DFT results

Calculations on Cd4Zn2S3Se3 (P3m1) with DFT-LDA yield a cell volume per atom of 24 Å³ per atom.
Calculations on Mn2PI (Cm) with GGA-PBE yield a cell volume per atom of 22 Å³ per atom.
With DFT-LDA, we obtain for monoclinic Si₂CGe (Cm) (under uniaxial strain of +2.4% in the [100] direction) a cell volume per atom of 15 Å³ per atom.
With GGA-PBEsol, we obtain for ZnNi2O4 (Fd-3m) (no spin) a cell volume per atom of 10 Å³ per atom.
Calculations on orthorhombic ordered In₀.₂₅Al₀.₇₅Sb (Pmm2) (-0.75% biaxial strain parallel to (100)) with MACE-MPA-0 (machine-learned potential) yield a cell volume per atom of 31 Å³ per atom.
Calculations on monoclinic GeSi₂O₆ (C2) (-1.5% biaxial strain parallel to (001)) with GGA-PBEsol yield a cell volume per atom of 13 Å³ per atom.
Calculations on HfTi2N3 (C2/m) with GGA-PBE yield a cell volume per atom of 10 Å³ per atom.
With PW91, we obtain for rhombohedral BaLa₂TiO₆ (R32) (at 8 GPa) a cell volume per atom of 16 Å³ per atom.
With GGA-PBE, we obtain for Mo4IrPt2Ag (Pmm2) (+0.75% biaxial strain in the (001) plane) a cell volume per atom of 16 Å³ per atom.
Calculations on tetragonal ordered AlAs₀.₅P₀.₅ (P4̄m2) with r2SCAN meta-GGA yield a cell volume per atom of 22 Å³ per atom.
Calculations on orthorhombic Sc₂AlN₃ (Immm) (-3% biaxial strain parallel to (001)) with r2SCAN meta-GGA yield a cell volume per atom of 10 Å³ per atom.
With Stillinger-Weber (force field), we obtain for Hg7ZnSe3Te5 (R3m) (+0.75% biaxial strain in the (0001) plane) a cell volume per atom of 31 Å³ per atom.